{"formula": "Y3ZrIr8", "sg": "Cm", "case": "Sc substituting for Y (next to 12 Ir, 1 Y and 3 Zr), 1 in 9", "xc": "PBEsol", "density of states within about 0.4 eV of the Fermi energy [states/eV per atom]": 0.745}
{"formula": "BaHfS3", "sg": "Pnma", "case": "(001) surface, 6.9 Å film", "xc": "PBEsol", "remark": "doubtful: the cells may differ in a second way, such as a distortion that only some of them made, so their differences needn't come from the stated change", "electron affinity (EA) [eV]": 4.18}